Simulation summary

Crystal	Space group	Case	Functional	E_surf [J/m^2]
(100) Sr2Ti2As2OF2 surface	I4/mmm	4.0 Å film	PET-OMat-S (machine-learned potential)	0.73